Computed values

AlNbC2 (space group R-3m); WC (remark: doubtful: it includes the strain energy of another functional's geometry); ΔE<sub>f</sub>: -0.09 eV per atom
As<sub>2</sub>SeTe<sub>2</sub> (space group C2/m); DFT-LDA; ΔE<sub>f</sub>: 0.02 eV per atom